First-principles data

1. WC-type tantalum mononitride: SCAN N(E) within ~0.4 eV of EF 0.043 states/eV per atom
2. B1 scandium mononitride, (110) surface, 4.7 Å thick: PBEsol calculated bandgap 0.00 eV; vs observed: bulk ScN (Fm-3m): band gap = 0.9 eV